First-principles data

We ran HSE06 on r2SCAN geometries on a Ga atom (bonded to 5 O; to 4 O without the defect; 3.26 Å from the defect) at an O vacancy holding one H (charge +1; as H on metal; the missing O was bonded to 2 In, 1 Ga and 1 Zn; nearest metals In at 2.0 Å, Zn at 2.2 Å, In at 2.8 Å, Ga at 3.3 Å and Ga at 3.5 Å) in melt-quenched amorphous InGaZnO4 (quench rate 270 K/ps) (remark: such values missed their lab check; a learned potential made the glass; includes a lasting rearrangement of the glass) and found that its quadrupole interaction constant C_Q of the ⁷¹Ga nucleus is -5.5 MHz.

When the reaction [C5H7O2]* + Hf(NMe2)4 → NMe2* + [C5H7O2]Hf(NMe2)3* (Hf(NMe2)4 = tetrakis(dimethylamido)hafnium) at a full inhibitor layer of acetylacetone (enol) (bound by Hacac → C5H7O2* + ½ H2; 2.7 per nm²) on bare W(110) slab (lateral cell area: 1.48 nm²) is calculated with rev-vdW-DF2//r2SCAN+rVV10 (remark: not checked against measurements; from a constrained structure, not a true saddle), the apparent activation energy relative to the separated reactants is 2.59 eV and the activation barrier from the adsorbed state is 3.23 eV.

We ran HSE06 on N_i-N_i in monoclinic hafnium dioxide (charge -1, spin 1/2, about Ci symmetry, nucleus: Hf with 7 O at 2.09 to 2.35 Å and 2 N at 2.12 to 2.82 Å, 2.12 Å from the atom with the most spin, mean of 2 alike) and found that its Voronoi spin population of the atom is 0.070 electrons, its s-orbital spin population in the atom's PAW sphere is 0.003 electrons, its p-orbital spin population in the atom's PAW sphere is 0.006 electrons and its d-orbital spin population in the atom's PAW sphere is 0.070 electrons.

When gaseous [B(NHMe)3]2 is calculated with PBE0-D3(BJ), the shortest B–N bond distance between the central atom and a ligand is 1.427 Å, the upper end of the range of central B to ligand N distances is 1.437 Å, the intrinsic atomic orbital charge on the central B is 0.40 e, the q_Bader(B), central atom is 2.25 e and the interatomic distance between the two central atoms is 3.678 Å.

When Ga_N in gallium(III) nitride (GaN) (minimum-energy configuration at every charge state) is calculated with DD-r2SCAN (remark: not checked against measurements), the (0/+1) donor level above the valence band is 2.37 eV, the shift per unit pressure of the (+1/0) defect level measured from the valence band edge, E_T − E_V is 3 meV/GPa and the linear pressure coefficient of E_CBM − ε(+1/0) is 34 meV/GPa.

We ran r2SCAN+rVV10 on wz-GaN with a cation-site La concentration of 8.33% ((0001) thin film under 0% biaxial strain, one quasirandom Ga44La4N48 supercell) (remark: this method missed its lab check) and found that its optical dielectric constant normal to the c-axis is 5.82 and its high-frequency relative permittivity ε_∞ along c is 5.95.

We ran HSE06 ΔSCF on r2SCAN geometries on V_O-Mg_Al in α-aluminium oxide (charge +1, atom: Al with 5 O at 1.78 to 1.94 Å, 2.2 Å from the defect) (remark: such values missed their lab check, which had only other elements) and found that its Al 2p core-level shift relative to the perfect crystal is 0.76 eV.

We ran PBEsol ΔSCF on r2SCAN+rVV10 geometries on a surface Ru atom (bonded to 9 Ru, and to N of the adsorbate; 0.1 Å above the adsorbate-free surface's top heavy atom; one of 2 alike) beside intact adsorbed Sn(NMe2)4 on Ru(0001) (clean surface) (coverage = 0.99/nm2) (remark: its lab check passed, but had no case like this; partly dissociated, with a bond stretched by over 18%; at best metastable, as a reacted form is lower) and found that its Ru 3d5/2 BE (vs. E_F, one-point calibration to experiment) is 279.88 eV and its XPS chemical shift of Ru 3d5/2 from the substrate component is -0.11 eV.

When the etch step *ZrF5 + *O + HF(g) + H2O(g) → *ZrF5-F + *O-H + H2O(g) (HF splitting its H-F bond over ZrF5 and O, with H2O as the proton's relay) on F-covered monoclinic ZrO2(-111), 18.0 F atoms/nm² (lateral cell area of 1.33 nm²) is calculated with RPBE//r2SCAN+rVV10 (remark: not checked against measurements; a barrierless path may exist; a higher saddle may lie on the way; other bonds change too; the saddle covers only a later part of the step; the saddle may be that of another motion; the surface is metastable, as it has a lower form), the activation energy from the initial state is 1.50 eV, the E_TS relative to the separated reactants is 0.68 eV and the effective activation energy E_a,eff (largest uphill climb from any state to a later one, desorption included) is 1.68 eV.

When the reaction SiClF2* → SiClF* + F* on Si-terminated C49-TiSi2(021) (axes a < c < b) is calculated with harmonic transition-state theory on RPBE//rev-vdW-DF2, the lg(k_fwd/s⁻¹) at 200 °C is 4.5, the lg(k_fwd/s⁻¹) at 300 °C is 5.9, the lg(k_fwd/s⁻¹) at 400 °C is 6.9 and the log10 of the backward rate constant in site⁻¹ s⁻¹ at 300 °C and unit coverages is 6.9.

We ran rev-vdW-DF2//r2SCAN+rVV10 on the reaction SiH2Cl2(g) → SiHCl2* + H* (dissociative adsorption) at the two atoms of one dimer (bare Si and bare Si) on clean Si(001)-2×1, with one P atom just under the site (2.36 nm² cell) (remark: r2SCAN+rVV10 missed its lab check on barriers) and found that its activation energy from the adsorbed state is 0.28 eV, its TS energy vs. separated reactants is -0.06 eV, its E_a,rev is 2.10 eV and its overall energy barrier (largest rise from any state to a later one) is 0.28 eV.

We ran PBEsol ΔSCF on r2SCAN+rVV10 geometries on a C atom (bonded to 3 H and Si; C-Si 1.85 Å) of intact adsorbed SiMe3(NMe2) on dehydrated amorphous SiO2 with strained, exposed Si sites and 1.4 free OH/nm² (coverage = 0.69/nm2) (remark: not checked against measurements; one small patch, and a learned potential made the glass; the surface is metastable, as it has a lower form) and found that its C 1s core-electron binding energy (CEBE) relative to that of C with 3 H and one Si as bonded neighbours in the free Me3SiNMe2 molecule is 0.08 eV.

We ran LAK on aluminum (Al) (remark: not checked against measurements) and found that its resistivity–mean free path product, constant-λ approximation is 5.42 ×10⁻¹⁶ Ω m².

When perovskite-phase SrHfO3 with 2 aluminum substituted for hafnium and 1 oxygen vacancy for every 8 formula units (lowest arrangement found, stress-free, space group Amm2, pseudocubic axes a ≤ b ≤ c) is calculated with r2SCAN+rVV10 (remark: not checked against measurements), the lattice constant a is 3.999 Å, the b is 3.999 Å, the lattice constant c is 4.029 Å, the V_f.u. is 64.45 Å^3, the average cation–anion–cation bond angle between linked octahedra is 160.3 deg and the maximum absolute deviation of the lattice angles α, β, γ from 90° is 0.1 deg.

When the gas-phase reaction MoOF → MoO + F is calculated with CCSD(T)//PBE0-D3(BJ), the reaction enthalpy at 298 K is 587.1 kJ mol⁻¹.

We ran ωB97M(2)//PBE0-D3(BJ) on the gas-phase reaction Ti(NMe2)3(NiPr2) → Ti(NHiPr)(NMe2)3 + propene (remark: not checked against measurements) and found that its reaction enthalpy at 298 K is 75.4 kJ mol⁻¹.